Q: What does ωB97M-V/C-PCM//B3LYP-D4 give for the oxidative attack of H2O2 on the Si–Sn bond of the SiF3–SnH3 cluster model of SiGeSn in water (3 further explicit waters, etchant at 1 mol/L, multistep oxidation) (remark: this method missed its lab check)?
A: The free energy of the pre-reaction complex with respect to the isolated reactants at 25 °C is 29.5 kJ/mol, the ΔG for forming the first intermediate, an adduct, from the separate reactants at 25 °C is 41.7 kJ/mol, the ΔG‡(TS2) with respect to the separated reactants for Si–O bond formation at 25 °C is 68.9 kJ/mol, the ΔG of the second intermediate vs. separated reactants (adduct, 25 °C) is 66.8 kJ/mol and the free-energy level of the third transition state relative to the separated reactants, Sn-O bond making with Si-Sn and O-O scission and H transfer, 25 °C is 72.1 kJ/mol.

Task: estimate the r2SCAN-D4/SMD//B3LYP-D4 result for the aqueous cleavage of the Si-O bond of Si(OH)2F-OSiH3 (a cluster model of SiO2) by F⁻ (6 further explicit waters, etchant at 1 mol/L, associative path) (remark: this method missed its lab check).
Answer: free energy of the pre-reaction complex with respect to the isolated reactants at 25 °C -8.4 kJ/mol, Gibbs free energy of the first transition state (Si-F bond formation) relative to the separated reactants at 25 °C 18.8 kJ/mol, ΔGIM relative to the sum of the isolated reactants (adduct intermediate, T = 25 °C) -7.6 kJ/mol, Gibbs energy at 25 °C of the second transition state, where the silicon–oxygen bond breaks, referenced to infinitely separated reactants 43.3 kJ/mol and Gibbs energy ΔG of the post-reactive complex relative to the reactants at infinite separation (25 °C) 6.7 kJ/mol

Q: What does r2SCAN-D4/SMD//B3LYP-D4 give for the aqueous cleavage of the Si-N bond of the silicon-rich nitride cluster model Si(SiH3)3-NHSiH3 by HF (3 further explicit waters, etchant at 1 mol/L, associative path) (remark: this method missed its lab check)?
A: The free energy of the pre-reaction complex with respect to the isolated reactants at 25 °C is 25.0 kJ/mol, the Gibbs free energy of the first transition state (Si-F bond formation) relative to the separated reactants at 25 °C is 60.7 kJ/mol, the ΔGIM relative to the sum of the isolated reactants (adduct intermediate, T = 25 °C) is 11.9 kJ/mol and the Gibbs energy ΔG of the post-reactive complex relative to the reactants at infinite separation (25 °C) is -4.4 kJ/mol.

Q: What does LC-ωPBE-D3(BJ)/SMD//B3LYP-D4 give for H3PO4 attack on a Ga(OH)2(H2O)-PH2 cluster representing GaP with Ga–P bond rupture in aqueous medium (no further explicit waters, etchant at 1 mol/L, a path on which the metal first binds the new group) (remark: this method missed its lab check; includes the metal's uptake of water; the metal may hold too few waters)?
A: The free energy of the pre-reaction complex with respect to the isolated reactants at 25 °C is -33.8 kJ/mol, the first transition-state free energy with respect to infinitely separated reactants (gallium–oxygen bond formation and hydrogen transfer, 25 °C) is -15.3 kJ/mol, the ΔG of the first intermediate (bond unbroken, new non-aqua ligand on the metal) vs. separated reactants at 25 °C is -46.8 kJ/mol, the G_rel of the 2nd TS (3 H transfers, T = 25 °C, zero at isolated reactants) is 0.6 kJ/mol, the relative free energy of the bond-intact second intermediate bearing a new non-aqua ligand on the metal (25 °C, sum of isolated reactants set to zero) is -42.8 kJ/mol and the Gibbs energy ΔG of the post-reactive complex relative to the reactants at infinite separation (25 °C) is -34.9 kJ/mol.

Task: estimate the PBE0-D3(BJ)/SMD//B3LYP-D4 result for the HF-induced splitting of the Si–N bond in a water-solvated silicon nitride cluster (Si(NH2)2(OH)-NHSiH3) (2 further explicit waters, etchant at 1 mol/L, associative path) (remark: this method missed its lab check).
Answer: free energy of the pre-reaction complex with respect to the isolated reactants at 25 °C -10.0 kJ/mol, Gibbs free energy of the first transition state (Si-O bond formation) relative to the separated reactants at 25 °C 15.8 kJ/mol, ΔG for forming the first intermediate, an adduct, from the separate reactants at 25 °C -1.4 kJ/mol, ΔG of the second intermediate vs. separated reactants (adduct, 25 °C) -13.3 kJ/mol, Gibbs energy ΔG at 25 °C of the third intermediate (an adduct) referenced to infinitely separated reactants -37.4 kJ/mol and TS4 Gibbs free energy w.r.t. reactants at infinite separation (Si–F bond making, 25 °C) 5.4 kJ/mol

Task: estimate the r2SCAN-D4/SMD//B3LYP-D4 result for the joint attack of H3PO4 and H3O⁺ in water cleaving the Si-O bond in Si(CH3)3-OSi(OH)3, a cluster representing a silylated oxide or low-k film (3 further explicit waters, etchant at 1 mol/L, its parts already together, direct path with no adduct) (remark: this method missed its lab check).
Answer: free energy of the pre-reaction complex with respect to the isolated reactants at 25 °C 22.0 kJ/mol and Gibbs energy ΔG of the post-reactive complex relative to the reactants at infinite separation (25 °C) 13.5 kJ/mol

Task: estimate the ωB97M-V/SMD//B3LYP-D4 result for Si–H bond oxidation in SiH(OH)2-H by aqueous H2O2 (3 further explicit waters, etchant at 1 mol/L, one-step oxidation) (remark: this method missed its lab check).
Answer: free energy of the pre-reaction complex with respect to the isolated reactants at 25 °C 21.8 kJ/mol, free-energy barrier from the separated reactants for formation of the Si–O and H–O bonds with cleavage of the Si–H and O–O bonds at 25 °C 115.8 kJ/mol and Gibbs energy ΔG of the post-reactive complex relative to the reactants at infinite separation (25 °C) -437.7 kJ/mol

Task: estimate the r2SCAN-D4/SMD//B3LYP-D4 result for the aqueous cleavage of the Si-O bond of Si(OH)3-OAs(OH)2 (a cluster model of arsenic-doped oxide) by OH⁻ with N(CH3)4⁺ (3 further explicit waters, etchant at 1 mol/L, its parts already together, associative path) (remark: this method missed its lab check).
Answer: free energy of the pre-reaction complex with respect to the isolated reactants at 25 °C -30.9 kJ/mol, first transition-state free energy with respect to infinitely separated reactants (silicon–oxygen bond formation and hydrogen transfer, 25 °C) 12.5 kJ/mol, ΔGIM relative to the sum of the isolated reactants (adduct intermediate, T = 25 °C) 2.7 kJ/mol, Gibbs energy at 25 °C of the second transition state, where the silicon–oxygen bond breaks, referenced to infinitely separated reactants 10.9 kJ/mol and Gibbs energy ΔG of the post-reactive complex relative to the reactants at infinite separation (25 °C) -28.1 kJ/mol

Q: What does DLPNO-CCSD(T)/CBS//B3LYP-D4 plus ωB97M-V/SMD solvation give for the aqueous cleavage of the Si-H bond of Si(SiH3)3-H (a cluster model of silicon) by HF (1 further explicit water, etchant at 1 mol/L, direct path with no adduct) (remark: this method missed its lab check)?
A: The free energy of the pre-reaction complex with respect to the isolated reactants at 25 °C is 24.9 kJ/mol, the free energy change at 25 °C from the separate reactants to the transition state for Si-F bond making, Si-H bond breaking and 2 H transfers is 168.6 kJ/mol and the Gibbs energy ΔG of the post-reactive complex relative to the reactants at infinite separation (25 °C) is -21.6 kJ/mol.

Task: estimate the ωB97M-V/C-PCM//B3LYP-D4 result for the aqueous oxidation of the Si-Si bond of Si(OH)3-Si(SiH3)2GeH3 (a cluster model of SiGe) by peracetic acid (3 further explicit waters, etchant at 1 mol/L, multistep oxidation) (remark: this method missed its lab check).
Answer: free energy of the pre-reaction complex with respect to the isolated reactants at 25 °C 21.0 kJ/mol, first transition-state free energy with respect to infinitely separated reactants (silicon–oxygen bond formation and hydrogen transfer, 25 °C) 78.2 kJ/mol, ΔG for forming the first intermediate, an adduct, from the separate reactants at 25 °C 68.9 kJ/mol, ΔG of the second intermediate vs. separated reactants (adduct, 25 °C) 51.0 kJ/mol, G_rel(TS3) referenced to separated reactants, Si-O bond making, Si-Si and O-O bond breaking plus H transfer, 25 °C 74.7 kJ/mol and Gibbs energy ΔG of the post-reactive complex relative to the reactants at infinite separation (25 °C) -497.1 kJ/mol

Q: What does LC-ωPBE-D3(BJ)/SMD//B3LYP-D4 give for the aqueous cleavage of the Si-Si bond of SiH(SiH3)F-SiH3 (a cluster model of silicon) by acid hydrolysis with H3O⁺ (3 further explicit waters, etchant at 1 mol/L, associative path) (remark: this method missed its lab check; probably too high, as the hydronium must stay beside the bond)?
A: The free energy of the pre-reaction complex with respect to the isolated reactants at 25 °C is 38.7 kJ/mol, the ΔGIM relative to the sum of the isolated reactants (adduct intermediate, T = 25 °C) is 59.9 kJ/mol, the TS2 free energy relative to the sum of the isolated reactants (Si-Si breaking, transfer of 2 H, T = 25 °C) is 167.7 kJ/mol and the Gibbs energy ΔG of the post-reactive complex relative to the reactants at infinite separation (25 °C) is -46.0 kJ/mol.

Task: estimate the ωB97M-V/C-PCM//B3LYP-D4 result for the H3O⁺-promoted hydrolysis of the Si–N bond of the Si3N4 model cluster SiF3-NHSi(OH)3 in water (3 further explicit waters, etchant at 1 mol/L, associative path) (remark: this method missed its lab check).
Answer: free energy of the pre-reaction complex with respect to the isolated reactants at 25 °C 35.2 kJ/mol, Gibbs free energy of the first transition state (Si-O bond formation) relative to the separated reactants at 25 °C 67.3 kJ/mol, ΔG for forming the first intermediate, an adduct, from the separate reactants at 25 °C 53.0 kJ/mol, free energy of the hydrogen-transfer transition state TS2 with respect to the isolated reactants at 25 °C 75.1 kJ/mol, ΔG of the second intermediate vs. separated reactants (adduct, 25 °C) 73.9 kJ/mol and TS3 free energy referenced to the free reactants (H transfer, 25 °C) 74.0 kJ/mol

Q: What does PBE0-D3(BJ)/SMD//B3LYP-D4 give for the aqueous cleavage of the Si-Si bond of SiH2-SiH2 in the ring SiH2(SiH2)5 (a cluster model of amorphous silicon) by HF (3 further explicit waters, etchant at 1 mol/L, associative path) (remark: this method missed its lab check)?
A: The free energy of the pre-reaction complex with respect to the isolated reactants at 25 °C is 25.3 kJ/mol, the ΔGIM relative to the sum of the isolated reactants (adduct intermediate, T = 25 °C) is 78.7 kJ/mol, the Gibbs free energy of TS2 (Si–Si cleavage and H transfer) relative to the separated reactants at 25 °C is 106.2 kJ/mol and the Gibbs energy ΔG of the post-reactive complex relative to the reactants at infinite separation (25 °C) is -16.4 kJ/mol.

Q: What does ωB97M-V/SMD//B3LYP-D4 give for aqueous-phase Ge–O bond scission by F⁻ in the Ge(OH)3-OSiH3 model cluster for the oxide of SiGe (2 further explicit waters, etchant at 1 mol/L, associative path) (remark: this method missed its lab check)?
A: The free energy of the pre-reaction complex with respect to the isolated reactants at 25 °C is 2.4 kJ/mol, the Gibbs free energy of the first transition state (Ge-F bond formation) relative to the separated reactants at 25 °C is 8.7 kJ/mol, the ΔGIM relative to the sum of the isolated reactants (adduct intermediate, T = 25 °C) is -13.3 kJ/mol, the Gibbs energy at 25 °C of the second transition state, where the germanium–oxygen bond breaks, referenced to infinitely separated reactants is 43.9 kJ/mol and the Gibbs energy ΔG of the post-reactive complex relative to the reactants at infinite separation (25 °C) is 0.0 kJ/mol.

Task: estimate the ωB97M-V/C-PCM//B3LYP-D4 result for Si–O bond scission in aqueous SiH2(GeH3)-OH, a molecular model of SiGe, by H2O with the aid of H3PO4 (3 further explicit waters, etchant at 1 mol/L, associative path) (remark: this method missed its lab check).
Answer: free energy of the pre-reaction complex with respect to the isolated reactants at 25 °C 20.0 kJ/mol, ΔGIM relative to the sum of the isolated reactants (adduct intermediate, T = 25 °C) 70.5 kJ/mol and Gibbs energy ΔG of the post-reactive complex relative to the reactants at infinite separation (25 °C) 19.0 kJ/mol

Q: What does PBE0-D3(BJ)/SMD//B3LYP-D4 give for the aqueous cleavage of the Si-Cl bond of Si(SiH3)3-Cl (a cluster model of silicon after a halogen's etch) by OH⁻ (6 further explicit waters, etchant at 1 mol/L, direct path with no adduct) (remark: this method missed its lab check)?
A: The free energy of the pre-reaction complex with respect to the isolated reactants at 25 °C is 29.4 kJ/mol and the Gibbs energy ΔG of the post-reactive complex relative to the reactants at infinite separation (25 °C) is -74.6 kJ/mol.

Task: estimate the r2SCAN-D4/SMD//B3LYP-D4 result for Ge–Si bond scission in aqueous Ge(SiH3)3-SiH3, a molecular model of SiGe, by H2O with the aid of H3PO4 (3 further explicit waters, etchant at 1 mol/L, direct path with no adduct) (remark: this method missed its lab check).
Answer: free energy of the pre-reaction complex with respect to the isolated reactants at 25 °C 38.1 kJ/mol, ΔGTS vs. isolated reactants (Ge–O formation + Ge–Si scission + H transfer, T = 25 °C) 192.0 kJ/mol and Gibbs energy ΔG of the post-reactive complex relative to the reactants at infinite separation (25 °C) 54.0 kJ/mol

Task: estimate the r2SCAN-D4/SMD//B3LYP-D4 result for Si–N bond cleavage by aqueous HF2⁻ in the silicon nitride cluster model Si(NH2)3-NH2 (4 further explicit waters, etchant at 1 mol/L, associative path) (remark: this method missed its lab check).
Answer: free energy of the pre-reaction complex with respect to the isolated reactants at 25 °C 0.1 kJ/mol, Gibbs free energy of the first transition state (Si-F bond formation) relative to the separated reactants at 25 °C 24.9 kJ/mol, ΔGIM relative to the sum of the isolated reactants (adduct intermediate, T = 25 °C) -33.8 kJ/mol, Gibbs energy at 25 °C of the second transition state, where the silicon–nitrogen bond breaks, referenced to infinitely separated reactants -7.6 kJ/mol and Gibbs energy ΔG of the post-reactive complex relative to the reactants at infinite separation (25 °C) -84.3 kJ/mol

Task: estimate the LC-ωPBE-D3(BJ)/SMD//B3LYP-D4 result for the cleavage of the Sn–O bond by aqueous H2PO4⁻ in the Sn(OH)3-OSn(OH)3 cluster model of SnO2 (3 further explicit waters, etchant at 1 mol/L, a path on which the metal first binds the new group) (remark: this method missed its lab check; includes the metal's uptake of water; the metal may hold too few waters; forms with a further bridge, which can be much lower, were left out).
Answer: free energy of the pre-reaction complex with respect to the isolated reactants at 25 °C -91.8 kJ/mol, Gibbs free energy of the first transition state (Sn-O bond formation) relative to the separated reactants at 25 °C -83.8 kJ/mol, relative Gibbs energy ΔG of the intermediate (bond uncleaved, incoming non-water group bound to the metal, 25 °C, separated reactants as zero) -125.7 kJ/mol and Gibbs energy ΔG of the post-reactive complex relative to the reactants at infinite separation (25 °C) -87.7 kJ/mol

Q: What does PBE0-D3(BJ)/SMD//B3LYP-D4 give for the breaking of the Ga-O bond in a cluster model of Ga2O3, Ga(OH)F(H2O)-OGa(OH)2(H2O), by HF with H3O⁺ participation in the aqueous phase (3 further explicit waters, etchant at 1 mol/L, its parts already together, a path on which the metal first binds the new group) (remark: this method missed its lab check; includes the metal's uptake of water; the metal may hold too few waters; forms with a further bridge, which can be much lower, were left out)?
A: The free energy of the pre-reaction complex with respect to the isolated reactants at 25 °C is -42.5 kJ/mol, the Gibbs free energy of the first transition state (Ga-F bond formation) relative to the separated reactants at 25 °C is -31.7 kJ/mol, the ΔG of the first intermediate (bond unbroken, new non-aqua ligand on the metal) vs. separated reactants at 25 °C is -55.9 kJ/mol, the free energy of the hydrogen-transfer transition state TS2 with respect to the isolated reactants at 25 °C is -26.4 kJ/mol, the relative free energy of the bond-intact second intermediate bearing a new non-aqua ligand on the metal (25 °C, sum of isolated reactants set to zero) is -24.3 kJ/mol and the relative Gibbs energy of TS3 (Ga-O scission, 25 °C, separated reactants = 0) is -29.3 kJ/mol.

Q: What does PBE0-D3(BJ)/SMD//B3LYP-D4 give for the aqueous cleavage of the Si-O bond of Si-OH at a corner of the cube Si8O12, whose other corners bear H (a cluster model of SiO2) by water (helped by H3PO4) (3 further explicit waters, etchant at 1 mol/L, associative path) (remark: this method missed its lab check)?
A: The free energy of the pre-reaction complex with respect to the isolated reactants at 25 °C is 8.7 kJ/mol, the free energy of TS1 with respect to the isolated reactants at 25 °C (Si–O formation with 2 H transfers) is 79.3 kJ/mol, the Gibbs energy at 25 °C of the second transition state, where the silicon–oxygen bond breaks, referenced to infinitely separated reactants is 70.3 kJ/mol and the Gibbs energy ΔG of the post-reactive complex relative to the reactants at infinite separation (25 °C) is 13.6 kJ/mol.

Task: estimate the PBE0-D3(BJ)/SMD//B3LYP-D4 result for the cleavage of the Ge–O bond by aqueous OH⁻ in the Ge(OGeH3)(OH)2-OGeH3 cluster model of GeO2 (3 further explicit waters, etchant at 1 mol/L, associative path) (remark: this method missed its lab check).
Answer: free energy of the pre-reaction complex with respect to the isolated reactants at 25 °C -4.5 kJ/mol, first transition-state free energy with respect to infinitely separated reactants (germanium–oxygen bond formation and hydrogen transfer, 25 °C) 32.1 kJ/mol, ΔGIM relative to the sum of the isolated reactants (adduct intermediate, T = 25 °C) -1.4 kJ/mol, Gibbs energy at 25 °C of the second transition state, where the germanium–oxygen bond breaks, referenced to infinitely separated reactants 28.5 kJ/mol and Gibbs energy ΔG of the post-reactive complex relative to the reactants at infinite separation (25 °C) -1.6 kJ/mol

Task: estimate the ωB97M-V/C-PCM//B3LYP-D4 result for the breaking of the Zr-O bond in a cluster model of ZrO2, Zr(OH)F2-OZr(OH)3, by HF with H3O⁺ participation in the aqueous phase (3 further explicit waters, etchant at 1 mol/L, its parts already together, a path on which the metal first binds the new group) (remark: this method missed its lab check; includes the metal's uptake of water; the metal may hold too few waters; forms with a further bridge, which can be much lower, were left out).
Answer: free energy of the pre-reaction complex with respect to the isolated reactants at 25 °C -180.8 kJ/mol, Gibbs free energy of the first transition state (Zr-F bond formation) relative to the separated reactants at 25 °C -170.2 kJ/mol, ΔG of the first intermediate (bond unbroken, new non-aqua ligand on the metal) vs. separated reactants at 25 °C -229.3 kJ/mol, G_rel of the 2nd TS (2 H transfers, T = 25 °C, zero at isolated reactants) -182.8 kJ/mol, relative free energy of the bond-intact second intermediate bearing a new non-aqua ligand on the metal (25 °C, sum of isolated reactants set to zero) -232.5 kJ/mol and relative Gibbs energy of TS3 (Zr-O scission, 25 °C, separated reactants = 0) -184.3 kJ/mol

Q: What does r2SCAN-D4/SMD//B3LYP-D4 give for the aqueous oxidation of the Si-Ge bond of SiH-Ge at a corner of a ten-atom cage cut from silicon and capped with H, as on a (111) face, with Si elsewhere (a cluster model of SiGe) by peracetic acid (3 further explicit waters, etchant at 1 mol/L, one-step oxidation) (remark: this method missed its lab check)?
A: The free energy of the pre-reaction complex with respect to the isolated reactants at 25 °C is 25.4 kJ/mol, the transition-state Gibbs free energy relative to separated reactants, Si-O and Ge-O formation, Si-Ge and O-O cleavage and H transfer at 25 °C is 79.8 kJ/mol and the Gibbs energy ΔG of the post-reactive complex relative to the reactants at infinite separation (25 °C) is -360.6 kJ/mol.